* Ti at the [1-210](10-13) STGB in hcp Ru (tilt axis [1-210], boundary plane (10-13)), substituting for Ru 3.6 Å from the boundary plane, one solute atom per 0.67 nm²: r2SCAN meta-GGA (remark: this method missed its lab check) dopant or impurity segregation energy, bulk Ru substitutional site as zero (negative if trapped) 0.02 eV
* Ni at the Ru/TiN coincidence phase boundary, (0001) plane of Ru against the Ti-terminated (111) plane of TiN, one solute atom per 1.01 nm², matched at 16:13 surface cells, rotated by 13.9°, TiN strained by 0.3% and 0.3%: r2SCAN meta-GGA (remark: not checked against measurements; an idealized interface, with no sites tried inside the TiN) segregation energy at the preferred site with respect to the substitutional position in bulk Ru (negative = exothermic) -0.58 eV